Al-substituting Cl at the [001] symmetric tilt Σ5 (310) grain boundary in CsCl-type IrAl, solute at the Al site with the most free volume, 1 atom per 0.85 nm²; DFT (r2SCAN) (remark: not checked against measurements); bulk-to-segregation-site energy difference for the solute, substitutional in bulk IrAl as reference (negative = exothermic segregation): -2.13 eV